Simulation summary

F6 Rb2 U1 [Immm]
functional: r²SCAN+U
sizes of spin moments (with spin-orbit coupling, U): 1.59 μB
net spin moment (with spin-orbit coupling): 1.91 μB per formula unit

perovskite CsCaH3 [Pm-3m]
functional: r2SCAN
distance to the next valence band: 0.00 eV

Bi3 Sb1 Te4 Y8 [R-3m]
functional: r²SCAN+rVV10
absorption of a small sphere in water (400 to 700 nm): 11 μm²/μm³
absorption of a small sphere in water (700 to 1350 nm): 16 μm²/μm³

N2 Sr1 [I4/mmm]
functional: r2SCAN
electrons per atom (filled shells, N 2p): 3.8
band centre from the Fermi level (filled shells, N 2p): -5.66 eV

Cs1 I6 Pb1 Y1 [P312]
functional: r²SCAN+rVV10
electron effective mass: 4.60 electron masses

Fe1 In2 O6 Ti1 [P1]
functional: r²SCAN+U
elastic constant (C45): -8.1 GPa
elastic constant (C46): 9.0 GPa
elastic constant (C56): -10.0 GPa

La2InGa4Al3 [P-4m2]
functional: r2SCAN
formation energy: -0.5 eV per atom

Ca1 F8 Lu1 Na2 [I-4m2]
functional: r2SCAN
plasma frequency: 1.18 eV
rms Fermi velocity: 1.16 ×10⁵ m/s
resistivity times mean free path: 43.4 ×10⁻¹⁶ Ω m²
lowest plasma frequency: 1.01 eV
highest plasma frequency: 1.25 eV
resistivity times mean free path along best axis: 39.3 ×10⁻¹⁶ Ω m²